DFT results

Within r²SCAN+rVV10 with HSE06 band edges, the orthorhombic SiS2(100)/tetragonal ZnF2(101) heterojunction is found to have a valence-band offset (SiS2 minus ZnF2) of 2.02 eV and a conduction-band offset (SiS2 minus ZnF2) of -0.260 eV. Cmcm NaAlF4(010) on F-43m ScNiBi(110) was studied in r²SCAN+rVV10 with HSE06 band edges, where its valence-band offset (NaAlF4 minus ScNiBi) equals -7.45 eV and its conduction-band offset (NaAlF4 minus ScNiBi) equals 1.64 eV. Within r²SCAN+rVV10 with HSE06 band edges, the rhombohedral RbNdSe2(0001)/cubic Si(111) heterojunction, fit 2 (remark: 4f levels left out) is found to have a valence-band offset (RbNdSe2 minus Si) of 0.415 eV and a conduction-band offset (RbNdSe2 minus Si) of 1.81 eV. the orthorhombic Sb2Se3(100)/rhombohedral BaTiO3(11-20) heterojunction was studied in r²SCAN+rVV10 with HSE06 band edges, where its valence-band offset (Sb2Se3 minus BaTiO3) equals 1.54 eV and its conduction-band offset (Sb2Se3 minus BaTiO3) equals -0.787 eV. Within r²SCAN+rVV10 with HSE06 band edges, the trigonal Te(10-10)/cubic CaO(100) heterojunction is found to have a valence-band offset (Te minus CaO) of 1.57 eV and a conduction-band offset (Te minus CaO) of -3.33 eV. Within r²SCAN+rVV10 with HSE06 band edges, the tetragonal BaWO4(001)/orthorhombic Bi2TeO6(010) heterojunction is found to have a valence-band offset (BaWO4 minus Bi2TeO6) of -0.936 eV and a conduction-band offset (BaWO4 minus Bi2TeO6) of 2.31 eV. Within r²SCAN+rVV10 with HSE06 band edges, F-43m BP(110) on C2/c Lu2SiO5(20-1) is found to have a valence-band offset (BP minus Lu2SiO5) of 2.97 eV and a conduction-band offset (BP minus Lu2SiO5) of -1.59 eV. Within r²SCAN+rVV10 with HSE06 band edges, the rhombohedral ZnTiO3(0001)/rhombohedral Bi2Te3(0001) heterojunction is found to have a valence-band offset (ZnTiO3 minus Bi2Te3) of -1.40 eV and a conduction-band offset (ZnTiO3 minus Bi2Te3) of 3.10 eV. Within r²SCAN+rVV10 with HSE06 band edges, the tetragonal Ca2ZnN2(001)/orthorhombic CaSO4(010) heterojunction is found to have a valence-band offset (Ca2ZnN2 minus CaSO4) of 5.53 eV and a conduction-band offset (Ca2ZnN2 minus CaSO4) of -1.09 eV. the cubic Mg2Ge(110)/cubic ZnTe(110) heterojunction was studied in r²SCAN+rVV10 with HSE06 band edges, where its valence-band offset (Mg2Ge minus ZnTe) equals 1.02 eV and its conduction-band offset (Mg2Ge minus ZnTe) equals -0.594 eV. the tetragonal Ga2AsP(001) [zincblende (100)]/cubic SrO(100) heterojunction was studied in r²SCAN+rVV10 with HSE06 band edges, where its valence-band offset (Ga2AsP minus SrO) equals 2.80 eV and its conduction-band offset (Ga2AsP minus SrO) equals -0.215 eV. Cmc21 Mg2PN3(100) on P63mc BeO(0001)A was studied in r²SCAN+rVV10 with HSE06 band edges, where its valence-band offset (Mg2PN3 minus BeO) equals 3.25 eV and its conduction-band offset (Mg2PN3 minus BeO) equals -1.19 eV. Within r²SCAN+rVV10 with HSE06 band edges, the monoclinic ZnAs2(100)/orthorhombic Bi2TeO6(010) heterojunction is found to have a valence-band offset (ZnAs2 minus Bi2TeO6) of 2.35 eV and a conduction-band offset (ZnAs2 minus Bi2TeO6) of 0.266 eV. Fddd Sc2Te3(001) on F-43m YNiBi(110) was studied in r²SCAN+rVV10 with HSE06 band edges, where its valence-band offset (Sc2Te3 minus YNiBi) equals -0.0685 eV and its conduction-band offset (Sc2Te3 minus YNiBi) equals 0.0410 eV. Within r²SCAN+rVV10 with HSE06 band edges, the tetragonal Bi2O2Te(103)/tetragonal BaTiO3(210) heterojunction is found to have a valence-band offset (Bi2O2Te minus BaTiO3) of 2.25 eV and a conduction-band offset (Bi2O2Te minus BaTiO3) of -0.832 eV. the rhombohedral Al2O3(01-12)/cubic RbI(110) heterojunction, fit 2 was studied in r²SCAN+rVV10 with HSE06 band edges, where its valence-band offset (Al2O3 minus RbI) equals -1.57 eV and its conduction-band offset (Al2O3 minus RbI) equals 2.02 eV. Within r²SCAN+rVV10 with HSE06 band edges, the tetragonal CuGaTe2(110)/cubic GeTe(110) heterojunction is found to have a valence-band offset (CuGaTe2 minus GeTe) of -0.394 eV and a conduction-band offset (CuGaTe2 minus GeTe) of 0.524 eV. the tetragonal SrS2(001)/tetragonal GeO2(100) heterojunction, fit 2 was studied in r²SCAN+rVV10 with HSE06 band edges, where its valence-band offset (SrS2 minus GeO2) equals 2.22 eV and its conduction-band offset (SrS2 minus GeO2) equals 0.848 eV. Within r²SCAN+rVV10 with HSE06 band edges, the tetragonal ZnP2(001)/rhombohedral BaNiF6(10-10) heterojunction is found to have a valence-band offset (ZnP2 minus BaNiF6) of 2.88 eV and a conduction-band offset (ZnP2 minus BaNiF6) of 1.02 eV. the rhombohedral InSe(0001)/cubic CdS(111)A heterojunction was studied in r²SCAN+rVV10 with HSE06 band edges, where its valence-band offset (InSe minus CdS) equals -0.212 eV and its conduction-band offset (InSe minus CdS) equals -1.20 eV. Within r²SCAN+rVV10 with HSE06 band edges, the rhombohedral Bi2Se3(0001)/GaSe(0001) [P-6m2] heterojunction is found to have a valence-band offset (Bi2Se3 minus GaSe) of -0.301 eV and a conduction-band offset (Bi2Se3 minus GaSe) of -1.86 eV. Cmc21 Rb2Se3(110) on Cmcm La3TaO7(110) was studied in r²SCAN+rVV10 with HSE06 band edges, where its valence-band offset (Rb2Se3 minus La3TaO7) equals 0.808 eV and its conduction-band offset (Rb2Se3 minus La3TaO7) equals -2.58 eV. the tetragonal BaO2(001)/tetragonal MgGeAs2(001) heterojunction was studied in r²SCAN+rVV10 with HSE06 band edges, where its valence-band offset (BaO2 minus MgGeAs2) equals -0.822 eV and its conduction-band offset (BaO2 minus MgGeAs2) equals 1.52 eV. Within r²SCAN+rVV10 with HSE06 band edges, the tetragonal AlInAs2(100) [zincblende (110)]/orthorhombic CaPtO3(110) heterojunction is found to have a valence-band offset (AlInAs2 minus CaPtO3) of -0.0549 eV and a conduction-band offset (AlInAs2 minus CaPtO3) of -1.77 eV.